Computed values

[DFT (PBE)] Bi-IV: longest Bi bond length in the first coordination shell = 3.782 angstrom